Within DFT-HSE06, CoCuO$_4$ [I4$_1$md, No. 109] (at 12 GPa) is found to have an electronic DOS in a window of about ±0.4 eV centered on the Fermi energy of 0.074 states/eV per atom, a degree of spin polarisation around E$_F$ of 64.60 % and a largest local magnetic moment (spin contribution) of 0.897 μ_B. Within DFT (LDA), WReTe$_4$ [Pmmn, No. 59] is found to have an electronic DOS in a window of about ±0.4 eV centered on the Fermi energy of 0.361 states/eV per atom. Within DFT (LDA), Zr$_3$S$_2$Se$_2$Te$_2$ [P3m1, No. 156] (P3m1 order with 17% unlike pairs) is found to have an electronic DOS in a window of about ±0.4 eV centered on the Fermi energy of 0.304 states/eV per atom. Within DFT (LDA), YTiZr$_6$Cu$_4$ [I4mm, No. 107] is found to have an electronic DOS in a window of about ±0.4 eV centered on the Fermi energy of 0.782 states/eV per atom. Within DFT-PBEsol, Ru$_2$Ag$_2$Co [R3m, No. 160] (spins 120° spiral) is found to have an electronic DOS in a window of about ±0.4 eV centered on the Fermi energy of 0.955 states/eV per atom, a largest local magnetic moment (spin contribution) of 1.512 μ_B and an energy referenced to the solution from a parallel initial spin alignment of -1.353 meV per Co atom. Ba$_2$AgB$_2$O$_6$ [C2/m, No. 12] was studied in LAK, where its electronic DOS in a window of about ±0.4 eV centered on the Fermi energy equals 0.114 states/eV per atom. Within DFT (LDA), Mn$_3$Co$_2$Ni$_7$ [Pmmm, No. 47] (at 12 GPa) is found to have an electronic DOS in a window of about ±0.4 eV centered on the Fermi energy of 1.307 states/eV per atom, a degree of spin polarisation around E$_F$ of 28.11 % and a largest local magnetic moment (spin contribution) of 2.394 μ_B. Within DFT-PBEsol, Ti$_3$MoRu$_2$ [P$\bar{3}$m1, No. 164] is found to have an electronic DOS in a window of about ±0.4 eV centered on the Fermi energy of 0.788 states/eV per atom. Within DFT-r2SCAN, Ba$_5$Al$_6$ [P$\bar{6}$m2, No. 187] is found to have an electronic DOS in a window of about ±0.4 eV centered on the Fermi energy of 0.605 states/eV per atom, a modulus of rigidity (Hill average) of 18.05 GPa, a Hill-averaged Young's modulus of 44.77 GPa, an elastic tensor component C$_{11}$ of 55.34 GPa, an elastic tensor component C$_{12}$ of 7.73 GPa and an elastic tensor component C$_{13}$ of 19.67 GPa. Within DFT-r2SCAN, CoNi$_3$Si$_4$ [Pmc2$_1$, No. 26] (-1.5% biaxial strain in the (001) plane) is found to have an electronic DOS in a window of about ±0.4 eV centered on the Fermi energy of 0.263 states/eV per atom and a mean in-plane stress σ$_∥$ (positive = tensile) of -4.104 GPa. Within rMGGAC, WCr$_2$PtC [P4/mmm, No. 123] (+1% biaxial strain in the (001) plane) is found to have an electronic DOS in a window of about ±0.4 eV centered on the Fermi energy of 0.621 states/eV per atom and a largest local magnetic moment (spin contribution) of 2.386 μ_B. Sc$_2$Hf$_6$AsP$_3$ [Amm2, No. 38] (on the lattice of Sc2Ti6AsP3) was studied in WC, where its electronic DOS in a window of about ±0.4 eV centered on the Fermi energy equals 0.501 states/eV per atom.